Computed values

r2SCAN meta-GGA gives the (11-20) CaZnGe surface in P63/mmc (8.5 Å film) an E_vac − E_CBM of 3.31 eV.
HSE06 hybrid DFT gives the (001) ScNbGe surface in I4/mmm (22.2 Å film) a calculated bandgap of 0.00 eV.
r²SCAN+SOC predicts that Ti4CSb2 in I4/mmm has a ΔE_f of -0.68 eV/atom.
GGA-PBEsol predicts that the (100) Ca2Pd2Ga surface in C2/c (19.1 Å film) has a surface energy per unit area of 1.01 J m-2.
r2SCAN meta-GGA gives a neutral Zn vacancy (10-fold site) in Sc2PdZn5 in P21/m (32-atom cell) a density of states N(E) averaged over approximately E_F ± 0.4 eV of 0.491 states/eV per atom.
HSE06 hybrid DFT gives Au on the Co site in CoPtGe2 in P21/m (1 in 8) a substitution energy E_sub of 0.84 eV.
HISS predicts that Sc substituting for Zr in K2Li2ZrTe4 in C222 (1 in 4) has a calculated widest DOS gap near the Fermi level E_F of 2.263 eV and a max. atomic spin moment m_s of 0.189 μB.
B1WC predicts that a neutral La-on-Lu antisite (site 1 of 2) in La3LuO6 in R-3 (40-atom cell) has a calculated widest DOS gap near the Fermi level E_F of 5.073 eV and a calculated energy gap between occupied and unoccupied states of 5.073 eV.
GGA-PBEsol predicts that TiTa5Ni2 in P-4m2 has a K_0 of 208 GPa.
HSE06 hybrid DFT predicts that the (10-10) LuIrSn surface in P-62m (6.4 Å film) has a calculated bandgap of 0.00 eV.
r2SCAN meta-GGA predicts that the (100) TiV5 surface in Cmmm (4.3 Å film) has a work function φ of 4.39 eV.
HSE06 hybrid DFT predicts that Sr3In4Ga2 in C2/m has a density of states N(E) averaged over approximately E_F ± 0.2 eV of 0.305 states/eV per atom.
SCAN+rVV10 gives Ti3Au4 in I4/mmm a density of states N(E) averaged over approximately E_F ± 0.4 eV of 0.563 states/eV per atom, a spin polarization around the Fermi energy of 9.80 % and a max. atomic spin moment m_s of 0.173 μB.
HSE06 hybrid DFT gives Rb3Na6SbAs2O12 in I222 (remark: doubtful: it includes the strain energy of another functional's geometry) an alloy formation enthalpy from the I-42m parent compounds RbNa2SbO4 and RbNa2AsO4 of 3.446 meV per atom.
LAK gives Ta2RuNiSn2 in I-42d a calculated direct band gap of 0.816 eV.
r²SCAN+D3(BJ) gives a sheet of NbTi2Te6 in C2/m (2 layers) a density of states N(E) averaged over approximately E_F ± 0.2 eV of 0.547 states/eV per atom.
MS-B86bl predicts that the (100) PdNi4Cu4 surface in I4/mmm (7.6 Å film) (remark: doubtful: it includes the strain energy of another functional's geometry) has a surface energy per unit area of 1.81 J m-2.
DFT-LDA gives MnFe2Ga in Fm-3m (remark: not the ground state) a net magnetization of 0.53 μ_B/atom.
BEEF-vdW predicts that the (100) FrLiMgTe2 surface in I-4m2 (11.5 Å film) (remark: doubtful: the cells may differ in a second way, such as a distortion that only some of them made, so their differences needn't come from the stated change) has a calculated direct band gap of 1.399 eV.
r²SCAN+SOC predicts that a neutral Ta vacancy (next to 2 Al, 6 Ta and 6 W) in Ta6W5Al in C2/m (24-atom cell, from the pure elements) (remark: doubtful: it includes the strain energy of another functional's geometry) has a formation energy E_f of 4.26 eV.
r²SCAN+SOC gives the (110) ordered W0.5Mo0.5Ge2 surface in P4/mmm (9.3 Å film) a density of states N(E) averaged over approximately E_F ± 0.2 eV of 0.578 states/eV per atom.
GGA-PBEsol predicts that Ga on the Al site (next to 4 Rh and 4 Ru) in RuRhCoAl3 in P4mm (1 in 12) has a substitution energy E_sub of 0.69 eV.
r2SCAN meta-GGA gives SrRh3Zn2 in P6/mmm a density of states N(E) averaged over approximately E_F ± 0.4 eV of 0.974 states/eV per atom, a polycrystalline shear modulus in the Voigt-Reuss-Hill approximation of 53.01 GPa, a Young's modulus (Voigt–Reuss–Hill average) of 139.6 GPa, an elastic stiffness coefficient c11 of 180.4 GPa, an elastic stiffness coefficient c12 of 94.44 GPa and an elastic stiffness coefficient c13 of 91.94 GPa.
DSH predicts that WO3 in P-421m has a calculated widest DOS gap near the Fermi level E_F of 3.284 eV and a calculated energy gap between occupied and unoccupied states of 3.284 eV. When WO3 (phase not stated) is measured, the band gap is 2.7 eV (indirect, approximate).
r²SCAN+SOC gives the (110) CaLa2Zn surface in P4mm (10.3 Å film) a surface energy per unit area of 0.69 J m-2.
HSE06 hybrid DFT predicts that the (11-20) surface of TiMoC in R3m (4.5 Å film) has a density of states N(E) averaged over approximately E_F ± 0.2 eV of 0.677 states/eV per atom.
HSEsol gives Te substituting for I (1-fold site) in RbC2N2I3 in Pmmn (1 in 12) a calculated widest DOS gap near the Fermi level E_F of 2.316 eV, a calculated energy gap between occupied and unoccupied states of 1.306 eV, a net μ_spin per cell of 1 μB and a max. atomic spin moment m_s of 0.199 μB.
r2SCAN meta-GGA gives the (110) surface of HfCoNiGa in F-43m (4.2 Å film) a net magnetization of 0.15 μ_B/atom.
SevenNet-0 (machine-learned potential) predicts that PtAg3HgCu3 in Pmmm has a ΔE_f of 0.10 eV/atom.
SCAN predicts that SrPbO2 in P4/mmm has an alloy formation enthalpy from the Fm-3m parent compounds SrO and PbO of -48.58 meV per atom.
r2SCAN meta-GGA predicts that BaNbP2O8 in C2/m (remark: doubtful: the average over energy may be far from the value at the Fermi level itself, and can even change the other way) has a density of states N(E) averaged over approximately E_F ± 0.4 eV of 0.431 states/eV per atom.
GGA-PBEsol gives the (110) Ru2RhNi2Al5 surface in P4mm (4.2 Å film) a surface energy per unit area of 2.28 J m-2.